r²SCAN+U predicts that FeCr2SeS3 (space group Cm) (remark: without LO-TO splitting) has a top zone-centre optical mode of 363 1/cm. r²SCAN and r²SCAN+rVV10 gives Ge7F16 (space group Cc) an electronic dielectric constant of 2.84, a lattice contribution to the static dielectric constant of 17.9, a refr. index of 1.69, a birefringence magnitude of 0.056, a reflectance R (hν < E_g) of 0.065 and an electronic polarizability of 30.0 Å³ per formula unit. r²SCAN gives Ba2Ge (space group Pnma) (temperature: 300 K) a lattice thermal conductivity of 0.82 W/mK, an isotopically pure lattice thermal conductivity of 0.83 W/mK, a lattice thermal conductivity including grain-boundary scattering (100 nm grains) of 0.67 W/mK, a phonon thermal diffusivity D_ph of 0.78 mm²/s, a C_V/V of 1.05 MJ/(m³ K) and a heat-capacity-weighted anharmonic linewidth-to-frequency ratio in percent of 3.3. r²SCAN gives Pd3Si (space group Pnma) (at 300 K) a 100 × F_cubic/F_harmonic at classical thermal displacements of 20, a percentage share of four-phonon interactions in the scattering of heat-conducting phonons of 9 and a coherence contribution to lattice thermal conductivity in percent of 10. HSE gives Rb4Fe2O5 (space group C2/c) an electronic dielectric constant of 3.01, a refr. index of 1.73, a birefringence magnitude of 0.177, a reflectance R (hν < E_g) of 0.072 and an electronic polarizability of 21.0 Å³ per formula unit. r²SCAN gives Y2CuB4O10 (space group P2_1/c) a √⟨u_a²⟩ of B at 298 K of 0.059 angstrom, a root-mean-square displacement of boron atoms along b at 298 K of 0.063 angstrom, a 298 K rms displacement ⟨u_c²⟩^(1/2) of boron atoms of 0.058 angstrom, a √⟨u_a²⟩ of O at 298 K of 0.064 angstrom, a root-mean-square displacement of oxygen atoms along b at 298 K of 0.069 angstrom and a 298 K rms displacement ⟨u_c²⟩^(1/2) of oxygen atoms of 0.064 angstrom. r²SCAN+SOC predicts that holes in SrV2O6 (space group Pnma) (remark: The holes are so heavy that they may hop rather than move in bands, which the calculation assumes) has a Seebeck coefficient (1e+18 cm⁻³ doping, 600 K) of 857 μV/K, a Seebeck coefficient (1e+19 cm⁻³ doping, 600 K) of 659 μV/K, a Seebeck coefficient (1e+20 cm⁻³ doping, 600 K) of 461 μV/K and a Seebeck coefficient (1e+21 cm⁻³ doping, 600 K) of 266 μV/K. r²SCAN predicts that Li2In2SiS6 (space group Cc) (remark: signs depend on the cell's orientation) has a piezoelectric matrix element e31 (stress-charge form) of 0.05 C/m2, a piezoelectric matrix element e32 (stress-charge form) of 0.08 C/m2, a piezoelectric matrix element e33 (stress-charge form) of -0.23 C/m2 and a piezoelectric matrix element e35 (stress-charge form) of -0.06 C/m2. r²SCAN+U gives In3CrF6 (space group R-3) a formation energy of -2.33 eV per atom. r²SCAN+rVV10 and HSE06 gives CsEuAsS3 (space group P2_1/c) a centre of the most intense infrared absorption band of 348 1/cm, an infrared intensity I_IR of the strongest IR-active phonon of 205 km/mol, an IR intensity summed over all modes of 1160 km/mol and an ω_LO,max of 383 1/cm. r²SCAN gives AgHfVO5 (space group C2/c) (remark: has imaginary modes) a minimum phonon frequency (negative if imaginary) of -48 1/cm and a highest phonon frequency ω_max of 952 1/cm. r²SCAN+rVV10 predicts that r-BN (space group R3m) (at 300 K) has a 50% thermal conductivity accumulation frequency at 100 nm grain size of 445 1/cm and a 90% thermal conductivity accumulation frequency at 100 nm grain size of 780 1/cm. r²SCAN+rVV10 and r²SCAN predicts that Cs3Y2Br9 (space group R-3c) has a centre of the most intense infrared absorption band of 221 1/cm, an infrared intensity I_IR of the strongest IR-active phonon of 638 km/mol, an IR intensity summed over all modes of 1332 km/mol and an ω_LO,max of 245 1/cm. r²SCAN+SOC predicts that p-type conduction in yttrium calcium oxoborate (Ca4YO(BO3)3) (space group Cm) has a Seebeck coefficient (1e+18 cm⁻³ doping, 300 K) of 683 μV/K, a Seebeck coefficient (1e+19 cm⁻³ doping, 300 K) of 485 μV/K, a Seebeck coefficient (1e+20 cm⁻³ doping, 300 K) of 291 μV/K and a Seebeck coefficient (1e+21 cm⁻³ doping, 300 K) of 116 μV/K. r²SCAN+rVV10 gives hydrohalite (NaCl·2H2O) a square root of the per-axis mean-square displacement (MSD) of Na at 0 K of 0.073 angstrom, a square root of the per-axis mean-square displacement (MSD) of O at 0 K of 0.081 angstrom, a square root of the per-axis mean-square displacement (MSD) of H at 0 K of 0.156 angstrom and a square root of the per-axis mean-square displacement (MSD) of Cl at 0 K of 0.068 angstrom. PBEsol+SOC predicts that CaRhSn2 (space group Cmcm) has a T_c (μ* = 0.10) of 0.00 K and a T_c (μ* = 0.16) of 0.00 K.